Compound & Case & Method & Remark & NQCC C_Q for ¹⁷O [MHz] \\
\hline
amorphous InGaZnO4 (cooled at 270 K/ps) & O atom (bonded to 2 In and 2 Ga; 3.30 Å from the defect) at an O vacancy holding one H (charge -1; as H on metal; the missing O was bonded to 2 In and 1 Zn; nearest metals In at 1.9 Å, In at 2.0 Å, In at 2.6 Å, Ga at 3.2 Å and Ga at 3.3 Å) & HSE06 on r²SCAN geometries & such values missed their lab check; a learned potential made the glass; metals trap two of the electrons, and in HSE06 such forms are almost never as stable as charge +1; includes a lasting rearrangement of the glass & 3.43 \\